First-principles data

In8P6AsSb (Pm), neutral In self-interstitial, 32-atom cell, from the pure elements | DFT-r2SCAN (remark: doubtful) | defect formation energy: 3.22 eV
BeZnS2 (I-42d), neutral vacancy on the Zn sublattice, 32-atom cell | r²SCAN+rVV10 | net spin moment of the cell: 1.999 μB | largest spin moment on one atom: 0.303 μB
Sc4AuSe3 (P2/c), (110) slab, 9.8 Å film | r²SCAN+SOC | work function: 3.27 eV
B20 PdAl, Sn incorporated on the Al sublattice, 1 in 16 | OFR2 | density of states within about 0.4 eV of the Fermi level: 0.225 states/eV per atom
fluorite-type PtSn2 (Fm-3m), (311) surface, 9.7 Å film | DFT-PBEsol | surface energy: 0.87 J/m2
LiSr3Ru2O9 (P-3) | optB88-vdW | density of states within about 0.4 eV of the Fermi level: 0.584 states/eV per atom
VMoSe3Te (Imm2) | optB88-vdW | density of states within about 0.4 eV of the Fermi level: 0.387 states/eV per atom | spin polarisation near the Fermi level: -25.02 % | largest spin moment on one atom: 1.036 μB
PtAuGa2 (P-3m1), neutral H at an interstitial site, 36-atom cell, from the pure elements | r²SCAN+SOC (remark: doubtful: it includes the strain energy of another functional's geometry) | defect formation energy: 0.78 eV
Pd2Te (I4/mmm), (001) slab, 16.5 Å film | r²SCAN+rVV10 | work function: 4.22 eV
NbPd6Cu (P4/mmm), neutral Cu-on-Nb antisite, 32-atom cell | HSE03 | density of states within about 0.4 eV of the Fermi level: 0.673 states/eV per atom
HfIrCoAl (I-4m2) | DFT-PBEsol | density of states within about 0.4 eV of the Fermi level: 0.441 states/eV per atom | spin polarisation near the Fermi level: 25.54 % | shear modulus (Hill average): 81.88 GPa | Young's modulus (Hill average): 216.9 GPa | elastic constant C11: 279.5 GPa | elastic constant C12: 169.7 GPa
AuIn2SnBi (P3m1) | TM (remark: doubtful: it includes the strain energy of another functional's geometry) | energy of formation: -0.01 eV/atom
Cs2ZrCl4Br2 (C2/m), (001) surface, 12.2 Å film | TM | computed band gap: 3.43 eV
BaMgAuAg (R3m) | PET-MAD-S 1.6 (machine-learned potential) | bulk modulus: 41 GPa
RbHS (Cmcm), (100) surface, 9.8 Å film | DFT-PBEsol | ionization energy: 4.39 eV
BaIr2As2 (I4/mmm) | DFT-PBEsol | computed band gap: 0.00 eV